Computed values

At the DFT-r2SCAN level, Ni₂PrB₂C (I4/mmm) shows an elastic constant (C11) of 295 GPa, an elastic constant (C12) of 118 GPa, an elastic constant (C13) of 138 GPa, an elastic constant (C33) of 248 GPa, an elastic constant (C44) of 63.8 GPa and an elastic constant (C66) of 119 GPa.